Calculated properties

At the r2SCAN meta-GGA level, Ga4Ir5Ta (P4/mmm, tetragonal) shows a mean interband ε2 from 800 to 2500 nm of 24.
At the r2SCAN meta-GGA level, Zr4Hf3MgN8 (R-3m, rhombohedral) shows an electrons per atom (filled shells, Hf 5d) of 2.3, a band centre from the Fermi level (filled shells, Hf 5d) of -4.89 eV, an electrons per atom (filled shells, Zr 4d) of 2.5, a band centre from the Fermi level (filled shells, Zr 4d) of -4.24 eV, an electrons per atom (filled shells, N 2p) of 4.2 and a band centre from the Fermi level (filled shells, N 2p) of -5.26 eV.
At the r2SCAN+rVV10 level, RbNaAgSb (P21/m) shows an electrons per atom (filled shells, Rb 4p) of 6.0, a band centre from the valence band top (filled shells, Rb 4p) of -12.13 eV, an electrons per atom (filled shells, Ag 4d) of 9.9, a band centre from the valence band top (filled shells, Ag 4d) of -4.35 eV, an electrons per atom (filled shells, Sb 5s) of 1.7 and a band centre from the valence band top (filled shells, Sb 5s) of -8.49 eV.
At the r2SCAN+U shifted to the HSE06 gap level, Co2Ni2Li3O8 (P-1, triclinic) shows a refractive index at long wavelengths of 3.11, an electronic permittivity of 9.64, a refractive index at 589 nm of 3.04, a birefringence at long wavelengths of 0.382, a birefringence at 589 nm of 0.604 and an onset of direct absorption at 1 per μm of 0.56 eV.
According to r2SCAN meta-GGA, Al5CrZr (P4/mmm, tetragonal) has an elastic constant (C11) of 190 GPa, an elastic constant (C12) of 21.9 GPa, an elastic constant (C13) of 73.9 GPa, an elastic constant (C33) of 173 GPa, an elastic constant (C44) of 83.9 GPa and an elastic constant (C66) of 49.8 GPa.
According to r2SCAN meta-GGA, Zr2Sc9Y (P4/mmm, tetragonal) has a formation energy of 0.08 eV/atom.
At the r2SCAN+rVV10 level, HgN2F2 (C2/m, monoclinic) shows a hole density of states mass of 6.1 m_e, an effective density of valence states at 300 K of 3.7e+20 per cm³ and a distance to the next valence band of 0.01 eV.
At the r2SCAN+rVV10 level, GaMgAgTe3 (Cm, monoclinic) shows a hole mass (along b) of 0.21 m_e, a hole mass (at 3° from c) of 1.4 m_e and a hole mass (at 3° from the normal to the bc plane) of 12 m_e.
According to r2SCAN meta-GGA, Ca4CuAu3 (Pmm2) has an interband ε2 (3 eV) of 6.2 and an interband ε2 (5 eV) of 4.2.
According to r2SCAN meta-GGA, InAgSr (Pnma, orthorhombic) has a colour CIELAB (L*) of 84, a colour CIELAB (a*) of -2, a colour CIELAB (b*) of 1 and a colour CIELAB (C*) of 3.
At the r2SCAN+rVV10 level, CsRbTl2Cl4 (P2/m) shows a volume of 35.1 Å³/atom.
According to r2SCAN+rVV10, PaPbNS2 (P4/nmm, tetragonal) has an energy above hull of 70 meV/atom, a cohesive energy of 5.68 eV/atom, a density of 8.65 g/cm³ and a formation energy with spin-orbit coupling of -1.471 eV/atom.
According to r2SCAN+SOC, C13H15ClMoO3 (P-1) has a r2SCAN gap with the coupling of 2.48 eV.
According to r2SCAN meta-GGA, LaMgSn2 (P4/mmm) has a states at Fermi level with spin-orbit coupling of 0.55 per eV per atom.
According to r2SCAN meta-GGA, Fe2AuAl (P4mm) has a permittivity at 633 nm (ε1) of -2.4 and a permittivity at 633 nm (ε2) of 18.
At the r2SCAN+rVV10 level, C14H17N3O4S (P-1, triclinic) shows a nearest neighbours (H–O) of 0.98 Å, a nearest neighbours (H–N) of 1.02 Å, a nearest neighbours (C–H) of 1.08 Å, a nearest neighbours (C–O) of 1.22 Å, a nearest neighbours (C–N) of 1.29 Å and a nearest neighbours (C–C) of 1.37 Å.